First-principles data

* AgI6NaPb2 (R3): r²SCAN+rVV10 volume per atom 38.6 A^3/atom